crystal; symmetry; theory; theoretical bandgap [eV]
rubidium strontium cadmium oxide Rb₄SrCd₄O₇; C2/c, No. 15; HSE06; 2.15